Computed values

We ran DFT (PBEsol) on a (110) film of ScNbGa2 (about 8 Å thick, with Ti for the outermost Nb) and found that its ⟨dNN⟩ is 2.794 Å, its distance between the outermost atomic planes is 6.543 Å and its first-neighbor distance from a substitutional site to the film's host atoms is 2.702 Å. When the (001) surface plane of wolframite-type ZnWO₄ (10.0 Å film) is calculated with DFT (PBE), the ⟨dNN⟩ is 1.837 Å, the vertical distance between the film's topmost and bottommost nuclei is 9.615 Å and the closest atom–atom distance is 1.789 Å. We ran DFT (PBEsol) on the (100) surface plane of Fe1 Ni4 Pd2 (space group C2/m, monoclinic) (8.5 Å film) and found that its ⟨dNN⟩ is 2.457 Å, its vertical distance between the film's topmost and bottommost nuclei is 7.818 Å and its closest atom–atom distance is 2.412 Å. We ran DFT (r2SCAN) on the (110) surface of Li2AuGa (space group F-43m) (8.7 Å film) and found that its ⟨dNN⟩ is 2.596 Å, its vertical distance between the film's topmost and bottommost nuclei is 6.773 Å and its closest atom–atom distance is 2.550 Å. We ran DFT (PBE) on the (101̄0) surface plane of C1 Hf3 N2 (space group P3̄m1, trigonal) (11.2 Å film) and found that its ⟨dNN⟩ is 2.172 Å, its vertical distance between the film's topmost and bottommost nuclei is 9.906 Å and its closest atom–atom distance is 2.016 Å. We ran DFT-LDA on the (101) surface plane of Ga4 Ti2 Y1 (space group I4/mmm, tetragonal) (12.5 Å film) and found that its ⟨dNN⟩ is 2.619 Å, its vertical distance between the film's topmost and bottommost nuclei is 10.61 Å and its closest atom–atom distance is 2.498 Å. When a sheet of Hf4Se3S5 (space group Cm) (2 layers) is calculated with PBE+D3(BJ), the ⟨dNN⟩ is 2.569 Å, the distance between the outermost atomic planes is 9.196 Å and the average layer-to-layer distance is 5.955 Å. We ran DFT (PBEsol) on the (110) surface plane of In1 Pb1 Te2 (space group P4/mmm, tetragonal) (9.5 Å film) and found that its ⟨dNN⟩ is 3.085 Å, its vertical distance between the film's topmost and bottommost nuclei is 6.584 Å and its closest atom–atom distance is 2.981 Å. When the (112̄0) surface plane of Cd2 S1 Se1 (space group P3m1, trigonal) (6.3 Å film) is calculated with DFT (PBEsol), the ⟨dNN⟩ is 2.507 Å, the vertical distance between the film's topmost and bottommost nuclei is 4.665 Å and the closest atom–atom distance is 2.446 Å. We ran DFT (PBEsol) on the (10-10) surface of MgCdZnTe3 (space group P63mc) (11.6 Å film) and found that its ⟨dNN⟩ is 2.690 Å, its vertical distance between the film's topmost and bottommost nuclei is 9.855 Å and its closest atom–atom distance is 2.530 Å. We ran DFT (PBEsol) on the (010) surface of InGaPAs (space group Pm) (18.3 Å film) and found that its ⟨dNN⟩ is 2.420 Å, its vertical distance between the film's topmost and bottommost nuclei is 17.15 Å and its closest atom–atom distance is 2.320 Å. When the (101̄0) surface plane of Ag1 F2 Li1 (space group R3̄m, rhombohedral) (5.1 Å film) is calculated with DFT (PBEsol), the ⟨dNN⟩ is 1.909 Å, the vertical distance between the film's topmost and bottommost nuclei is 4.326 Å and the closest atom–atom distance is 1.756 Å.